Computed values

According to DFT-LDA, VNbC$_{2}$ (#187) has a formation energy of -0.33 eV per atom.

At the DFT-LDA level, SnCd$_{4}$Se$_{5}$ (#82) shows a formation energy of -0.41 eV per atom.

At the PET-MAD-S 1.6 (machine-learned potential) level, Al$_{5}$PSb$_{4}$ (#44) shows a formation energy of -0.32 eV per atom.

At the OFR2 level, ScZrIr$_{2}$ (#123) shows a formation energy of -0.96 eV per atom.

At the MACE-MPA-0 (machine-learned potential) level, In$_{2}$SbSe (#123) shows a formation energy of -0.26 eV per atom.

According to rev-vdW-DF2, NbCdI$_{4}$ (#12) (remark: doubtful: it includes the strain energy of another functional's geometry) has a formation energy of -0.64 eV per atom.

At the rev-vdW-DF2 level, Ge$_{3}$Pb$_{11}$ (#160) shows a formation energy of 0.28 eV per atom.

According to HSE06 hybrid DFT, MgZnCdBeSe4 (I-4) has a formation energy of -0.97 eV per atom.

At the r2SCAN+rVV10 level, CdV$_{2}$O$_{4}$ (#227) (remark: not the ground state) shows a formation energy of -2.28 eV per atom.

According to DFT-LDA, HfZrSn (#107) has a formation energy of -0.42 eV per atom.

According to TPSS, In$_{3}$B$_{2}$As$_{5}$ (#44) (remark: doubtful: it includes the strain energy of another functional's geometry) has a formation energy of 0.09 eV per atom.

According to optB88-vdW, YZr$_{3}$Al$_{8}$ (#160) has a formation energy of -0.53 eV per atom.

According to HSE06 hybrid DFT, ScCuPtSn (#216) has a formation energy of -0.83 eV per atom.

According to DFT (PBEsol), Mg$_{7}$HgO$_{8}$ (#166) has a formation energy of -2.47 eV per atom.

According to PET-MAD-S 1.6 (machine-learned potential), NbRe3 (P42/mmc) has a formation energy of -0.07 eV per atom.

According to DFT-LDA, Lu$_{2}$TaNbO$_{8}$ (#82) (remark: doubtful: it includes the strain energy of another functional's geometry) has a formation energy of -3.52 eV per atom.